Crystal	Theory	Remark	Standard deviation over sites of the filled Kohn-Sham level of H (charge -1) [eV]
interstitial H in non-crystalline In-Sn oxide of metal ratio In:Sn = 1:1	HSE06 (relaxed in HSE06)	a learned potential made the glass; probably too shallow; leaves out levels buried in the valence band	0.26